DFT results

With r2SCAN+rVV10, we obtain for a (101) slab of AuTh2Si3 [Imm2] an E_surf of 1.60 J/m^2.